Calculated properties

- ordered MgSn0.5Ge0.5N2 (Pmn2_1, no. 31), plane: (1 0 0), donors: 10, acceptors: 10, bias: 0.6, permittivity: 11.7: Kwant, on bands from HSE06 with spin-orbit coupling (remark: with a chosen permittivity of 11.7) tunnelling current density under 0.6 V reverse bias 2.1 log₁₀ of A/cm², tunnelling resistance at zero bias -0.4 log₁₀ of Ω cm², peak forward tunneling current density -1.33 log₁₀ of A/cm²
- ordered MgSn0.5Si0.5N2 (Pmn2_1, no. 31), plane: (1 0 0), donors: 10, acceptors: 10, bias: 0.6, permittivity: 11.3: Kwant, on bands from HSE06 with spin-orbit coupling (remark: with a chosen permittivity of 11.3) tunnelling current density under 0.6 V reverse bias -1.2 log₁₀ of A/cm²